Calculated properties

formula  symmetry  theory  result
protactinium hafnium sulfide (Pa₈HfS₁₇)  C2/m, No. 12  r2SCAN  magnetisation μ_0M 0.20 T; electron spin polarisation at ε_F 100 %
CdPdRh2O6  Cmmm  r2SCAN  interband ε_2 averaged over 800–2500 nm 8.0